Simulation summary

Compound  Functional  Remark  Result
tetragonal Ta2Ni(110)/tetragonal ZnF2(101) interface  r²SCAN+rVV10  this method failed a lab check: work of separation  work of separation per unit area 2.40 J/m^2
R-3m PdCoO2(0001) on I41/amd MoB(001), fit 2  r²SCAN+rVV10  -  work of separation per unit area 5.22 J/m^2; minimum interfacial distance 2.01 Å; junction contact potential 0.0635 eV